LDA predicts that InZr6N4 (space group Cmcm) (face: (0 0 1), rich: N) has a surface energy of the lowest termination of (001) at the N-rich limit of 1.52 J/m² and a work function of the lowest termination of (001) at the N-rich limit of 4.32 eV. r2SCAN gives AlTi4N3 MAX phase (face: (0 0 1), rich: N) a surface energy of the lowest termination of (001) at the N-rich limit of 1.94 J/m² and a work function of the lowest termination of (001) at the N-rich limit of 4.04 eV. r2SCAN gives HgTi3N2 (space group P63/mmc) (face: (0 0 1), rich: N) a surface energy of the lowest termination of (001) at the N-rich limit of 0.91 J/m² and a work function of the lowest termination of (001) at the N-rich limit of 4.60 eV. r2SCAN predicts that AlHf4N3 (space group P6_3/mmc) (face: (0 0 1), rich: N) has a surface energy of the lowest termination of (001) at the N-rich limit of 2.24 J/m² and a work function of the lowest termination of (001) at the N-rich limit of 4.09 eV. r2SCAN predicts that Ti2AlN (space group P6_3/mmc) (face: (0 0 1), rich: N) has a surface energy of the lowest termination of (001) at the N-rich limit of 1.70 J/m² and a work function of the lowest termination of (001) at the N-rich limit of 4.00 eV. r2SCAN predicts that InZr3N2 (space group P6_3/mmc) (face: (0 0 1), rich: N) has a surface energy of the lowest termination of (001) at the N-rich limit of 1.00 J/m² and a work function of the lowest termination of (001) at the N-rich limit of 4.04 eV.